First-principles data

formula, space group, system, functional, remark, result
Zr segregant at the coincidence interface between Rh(111) and β-Si₃N₄(0001), -, "area per solute 1.56 nm², supercell with 25:3 surface cells, rotation angle 30°, in-plane strains in Si₃N₄ of 2% and 2%", RPBE, "not checked against measurements; an idealized interface, with no sites tried inside the Si3N4", segregation energy from a substitutional site in bulk Rh (negative if bound) (most stable site) -0.97 eV
(CH3)3CNH2 adsorbed on Ru(0001) precovered with 11.8 F per nm², -, 1.02 nm² cell, r2SCAN+rVV10//rev-vdW-DF2, the same calculation in rev-vdW-DF2 missed its lab check on clean surfaces, adsorption energy (negative if bound) -2.04 eV; change in adsorption energy from the clean surface (positive if weaker) -0.39 eV
a-GaZnO (Ga:Zn = 1:2), -, "O atom (bonded to 1 Ga and 2 Zn; 3.48 Å from the defect) at an O vacancy holding two H (charge 0; as two H on metals; the missing O was bonded to 4 Zn; nearest metals Zn at 1.6 Å, Zn at 1.8 Å, Zn at 2.3 Å, Zn at 2.6 Å and Zn at 3.4 Å)", LAK on r2SCAN geometries, such values missed their lab check; a learned potential made the glass, quadrupole coupling C_Q of ¹⁷O 4.55 MHz
bare α-Al2O3(0001), -, "reaction SiCl3* → SiCl2* + Cl* (further dissociation; following Si2Cl6 → SiCl3* + SiCl3*; the grafted Si is bonded to one O of the surface; SiCl3 = trichlorosilyl), 1.37 nm² cell", transition-state theory on r2SCAN+rVV10, not checked against measurements, "log10 of the rate constant of crossing the barrier in s⁻¹ (from the start of the path, 100 °C) 11.4; log10 of the rate constant of crossing the barrier in s⁻¹ (from the start of the path, 200 °C) 11.7; log10 of the rate constant of crossing the barrier in s⁻¹ (from the start of the path, 300 °C) 11.9; log10 of the rate constant of crossing the barrier in s⁻¹ (from the start of the path, 400 °C) 12.0"
H₂ on Cl-precovered Mo(321) (7.2 Cl/nm²), -, slab cell with a surface area of 1.11 nm², rev-vdW-DF2, -, net Bader charge on the adsorbate -0.10 e; work function change on adsorption 0.06 eV; highest harmonic wavenumber of the adsorbate 2815 cm-1
non-polar Pbcn phase of HfO₂ with 6.25% of the cations replaced by Gd and 1.56% of the O sites vacant for charge compensation, -, "in-plane lattice fixed to the polar phase's (001) plane at -2% biaxial strain, most stable orientation of this phase, one Hf₃₀Gd₂O₆₃ special quasirandom structure", r2SCAN meta-GGA, not checked against measurements, energy relative to the polar Pca21 film 13.8 meV per formula unit
Si, -, "In–S complex (InSi–SSi), charge 0, spin 1/2, about C3v symmetry, nucleus: Si with 4 Si at 2.36 Å, 4.49 Å from the atom with the most spin, mean of 3 alike", r2SCAN on HSE06 geometries, probably depends on the cell's size, net spin on the atom (in its Voronoi cell) 0.001 electrons
clean TiN(100), -, "N atom (in C2H6N; bonded to 2 C, and to Ti of the surface) of the adsorbed product of the step Hf(NMe2)3* → Hf(NMe2)2* + NMe2* (earlier: Hf(NMe2)4 dissociates at its bond to NMe2), surface concentration Γ = 0.86 nm⁻²", PBEsol ΔSCF on r2SCAN+rVV10 geometries, "its lab check passed, but had no case like this; the program warned about the relaxation's electronic state; the product may have lower forms", "core-level N 1s binding energy (from the Fermi level, calibrated to one measured line) 397.92 eV; core-level N 1s binding-energy shift (relative to the substrate's own line) 0.48 eV"
cubic PtAl₂, Fm-3m, Ge incorporated on the Al sublattice (GeAl), RPBE on r2SCAN geometries, not checked against measurements, solution energy (against bulk Ge and bulk Al) 0.72 eV
"aluminum-doped ZrO₂, monoclinic P21/c polymorph, 12.5% cation-site substitution, 3.12% of O sites vacant as compensation", -, "in-plane lattice fixed to the polar phase's (001) plane at +2% biaxial strain, most stable orientation of this phase, one Zr₂₈Al₄O₆₂ special quasirandom structure", DFT (PBEsol), not checked against measurements, shortest edge of the pseudocubic cell 5.080 Å; middle edge of the pseudocubic cell 5.120 Å; longest edge of the pseudocubic cell 5.329 Å
a-InZnO (In:Zn = 1:3), -, "Zn atom (bonded to 5 O; to 4 O without the defect; 2.71 Å from the defect) at interstitial H (charge -1; as a hydroxyl; nearest metals Zn at 2.2 Å, Zn at 2.4 Å, Zn at 2.5 Å, Zn at 2.5 Å and Zn at 2.6 Å)", HSE06 on r2SCAN geometries, "such values missed their lab check; a learned potential made the glass; it may ionize in a larger cell; metals trap two of the electrons, and in HSE06 such forms are almost never as stable as charge +1", quadrupole coupling C_Q of ⁶⁷Zn 16.5 MHz
amorphous indium gallium zinc oxide with an atomic ratio of In:Ga:Zn = 2:3:1, -, "O atom (of a hydroxyl; neighbours Ga at 1.88 Å (which has 4 O), In at 2.15 Å (6 O); H at 0.975 Å; 0.98 Å from the defect) at interstitial H (charge +1; as a hydroxyl; nearest metals Ga at 2.4 Å, Ga at 2.6 Å, In at 2.7 Å, Ga at 2.8 Å and Ga at 3.0 Å), smeared by 1 eV, energy axis anchored to the peak position measured for ZnO", r2SCAN with a full core hole, such values missed their lab check; a learned potential made the glass, onset of the O K-edge absorption (where the cross-section reaches 0.25 Mb) 534.27 eV; centroid of the O K-edge absorption (over 528 to 548 eV) 539.27 eV; peak energy of the O K-edge absorption (the only peak) 536.1 eV
cubic V, Im-3m, cleavage on the (100) plane, r2SCAN meta-GGA, this method missed its lab check; r2SCAN probably overstates the clean faces' magnetism; leaves out plastic flow and lattice trapping, Griffith mode-I fracture toughness (lowest over the crack front's directions) 0.69 MPa m^0.5; Griffith mode-I fracture toughness (highest over the crack front's directions) 0.71 MPa m^0.5
monoclinic HfO₂, P2₁/c, "Lu–Ti complex (LuHf–TiHf), charge +2, spin 3/2, about C1 symmetry, nucleus: Ti with 7 O at 1.83 to 2.21 Å, part of the defect, 2.12 Å from the atom with the most spin", HSE06 hybrid DFT, not checked against measurements, quadrupole coupling eQVzz/h of ⁴⁷Ti -35.9 MHz; field-gradient asymmetry η 0.83
rutile (TiO₂), -, "Ta incorporated on the Ti sublattice (TaTi), charge 0, spin 1/2, about C2v symmetry, nucleus: Ti with 6 O at 1.86 to 2.03 Å, 2.86 Å from the atom with the most spin, the higher in isotropic coupling's size of 2 such", r2SCAN on HSE06 geometries, "hardly checked against measurements for such a metal; the defect's images may have set the spin's place; much of the isotropic part may be the PAW potential's error; the orbital term is left out, and may be large; in a test radical the isotropic part was over 25% off the all-electron value", isotropic ⁴⁷Ti hyperfine coupling a 1.28 MHz
a-GaZnO (Ga:Zn = 5:1), -, "Ga atom (with a share of the trapped electrons; neighbours O at 1.85, 1.89 and 1.92 Å; nearest metal Ga at 2.49 Å; 1.52 Å from the defect) at an O vacancy (charge 0; the missing O was bonded to 3 Ga; nearest metals Ga at 1.5 Å, Ga at 1.5 Å, Ga at 2.0 Å, Ga at 3.2 Å and Zn at 3.3 Å)", r2SCAN meta-GGA, a learned potential made the glass, gain of s electrons in the atom's sphere (relative to the same atom without the defect) 0.10